Simulation summary

BaSrZnP2 [#36]; DFT-HSE06; atomic volume: 26.9 A^3/atom
In2Ga2AlSb5 [#44]; r2SCANh; theoretical direct band gap: 0.908 eV
MgZnHgO3 [#10], +2% uniaxial strain along [001]; rMS-RPBEl; theoretical bandgap energy: 1.19 eV
CdInGaTe4 [#82]; PET-OMat-S (machine-learned potential); shear modulus (VRH average): 13.45 GPa; Young's modulus (Voigt–Reuss–Hill average): 33.67 GPa; single-crystal elastic constant C11: 34.04 GPa; single-crystal elastic constant C12: 17.35 GPa; single-crystal elastic constant C13: 16.80 GPa; single-crystal elastic constant C33: 33.11 GPa
Mn3Pb [#221]; HISS (remark: not the ground state); single-crystal elastic constant C44: 23.31 GPa; highest spin moment of any atom: 4.629 μB; Poisson's ratio (Hill): 0.267
K6OPo2 [#164]; MS-B86bl; theoretical bandgap energy: 1.43 eV
RhPd [#164]; DFT (LDA); N(E) within ~0.2 eV of E_F: 1.823 states/eV per atom; Fermi velocity averaged over the Fermi surface: 2.770 10⁵ m/s
ordered InAs0.8Sb0.2 [#119]; WC (remark: doubtful: it includes the strain energy of another functional's geometry); ΔE_f: -0.18 eV atom⁻¹